compound, system, method, remark, out-of-plane IR intensity per cell [km/mol]
Q³ α-cristobalite SiO₂(101) surface (4.9 SiOH nm⁻²), "band of the bend of OH bonded to Si (mixed with the Si-O stretch of OH bonded to Si; motion of the slab's own bonds; 3 modes per cell) at the reacting site after the step O-H* + HfBr4 → O-HfBr3* + HBr, 1.6 nm² cell", GGA-PBEsol, "not checked against measurements; the product may have lower forms; less sure, as it couples to atoms that were held", 140